DFT results

We ran rev-vdW-DF2 on the reaction Ru(dmbd)(CO)3* + O* → Ru(dmbd)(CO)2* + CO2* on Ru(0001) precovered with 7.5 O per nm² (1.59 nm² cell, dmbd: 2,3-dimethylbutadiene) (remark: this method missed its lab check on clean surfaces' barriers; the barrier may be too high, as the path starts above the reactants' lowest state; only an estimate, as no saddle converged; the clean surface's cell may differ in width; the clean surface's value is doubtful) and found that its transition-state energy relative to that on the clean surface, both referenced to the gas phase is 3.23 eV.
We ran optB88-vdW//rev-vdW-DF2 on H2O(ads) → OH(ads) + H(ads) on Mo(110) at an O precoverage of 10.7 nm⁻² (1.12 nm² surface supercell) (remark: the same calculation in rev-vdW-DF2 missed its lab check on clean surfaces' barriers; the layer has a lower arrangement that the search missed; counts from the reactant's rearranged layer) and found that its transition-state energy relative to that on the clean surface, both referenced to the gas phase is 0.29 eV.